GaNiInF6 (P312, #149) by r²SCAN+rVV10 → formation enthalpy -2.44 eV per atom
Pt3TiTa4 (Cmmm, #65) by LDA (remark: doubtful: it includes the strain energy of another functional's geometry) → formation enthalpy -0.51 eV per atom
Al2Cu3AgNi2 (R3m, #160) by LDA (remark: doubtful: it includes the strain energy of another functional's geometry) → formation enthalpy -0.21 eV per atom
Zn3Cu2PtHf3 (P-62m, #189) by HSE06 (remark: doubtful: it includes the strain energy of another functional's geometry) → formation enthalpy -0.37 eV per atom
Ni4W3 (I4/mmm, #139) by r2SCAN → formation enthalpy 0.09 eV per atom
BiInPd2Zr2 (I-42d, #122) by r2SCAN → formation enthalpy -0.71 eV per atom
TiNi2Zn (P4/mmm) by PET-OMat-S (machine-learned potential) → formation enthalpy -0.36 eV per atom
Ti2NbSb (Ama2) by HSE06 (remark: doubtful: it includes the strain energy of another functional's geometry) → formation enthalpy -0.42 eV per atom
Ba3SeO6 (R-3, #148) by SevenNet-l3i5 (machine-learned potential) → formation enthalpy -2.00 eV per atom
PdGe3P4 (I-42m, #121) by optB86b-vdW (remark: doubtful: it includes the strain energy of another functional's geometry) → formation enthalpy -0.08 eV per atom
AuAlSnSe4 (I-4) by LDA → formation enthalpy -0.39 eV per atom
PdCoO3 (R3, #146), 62% unlike-species pairs, R3 ordering by LDA (remark: doubtful: it includes the strain energy of another functional's geometry) → formation enthalpy -1.01 eV per atom
Lu4Si3GeO14 (R-3m, #166) by PBEsol → formation enthalpy -3.11 eV per atom
Hf4Ni3Au (Pm) by PBEsol → formation enthalpy -0.48 eV per atom
Sn2PbZnO6 (R3, #146) by PBEsol → formation enthalpy -1.49 eV per atom
Al2Fe3Ge (P-3m1, #164) by PET-OMat-S (machine-learned potential) → formation enthalpy -0.27 eV per atom
Hg4PbSe2Te3 (I-4m2, #119) by PBEsol → formation enthalpy -0.13 eV per atom
CoV6Si7 (P4/mmm, #123) by r2SCAN (remark: doubtful: it includes the strain energy of another functional's geometry) → formation enthalpy -0.29 eV per atom
ZrHf4S5Se5 (P3m1, #156) by SevenNet-0+D3(BJ) (machine-learned potential) → formation enthalpy -1.52 eV per atom
Au5Zn4Pb (P4/mmm) by vdW-DF-cx (remark: doubtful: it includes the strain energy of another functional's geometry) → formation enthalpy -0.18 eV per atom
Ti2WV3C6 (P-3m1, #164) by r²SCAN+SOC → formation enthalpy -0.62 eV per atom
Pt3ZrGe2Si2 (Pm, #6) by LDA (remark: doubtful: it includes the strain energy of another functional's geometry) → formation enthalpy -0.49 eV per atom
Ti4MgCaO10 (Amm2, #38) by r2SCAN → formation enthalpy -3.23 eV per atom
Cu2AuCd3Mg2 (C222, #21) by HSE06 (remark: doubtful: it includes the strain energy of another functional's geometry) → formation enthalpy -0.12 eV per atom
AlYSc2N4 (Cmm2, #35) by PBEsol (remark: doubtful: it relaxed to a cell whose proportions differ from the given one's by over 8%) → formation enthalpy -1.70 eV per atom
Ti3S5Te (P31m, #157) by r²SCAN+D3(BJ) → formation enthalpy -1.44 eV per atom
Ti6SnBi2 (P-62m) by mBEEF → formation enthalpy -0.22 eV per atom
Hf3GeO8 (I-42m, #121) by r2SCAN → formation enthalpy -3.30 eV per atom
LiSeAsO (Cm, #8) by PBEsol → formation enthalpy -0.98 eV per atom
C22H24Te4 (P-1, #2) by LDA (remark: doubtful: it includes the strain energy of another functional's geometry) → formation enthalpy 0.03 eV per atom
PdIr5 (Cmmm, #65) by SevenNet-l3i5 (machine-learned potential) → formation enthalpy 0.06 eV per atom
Fe6GaIn (P4/mmm) by r2SCAN → formation enthalpy 0.02 eV per atom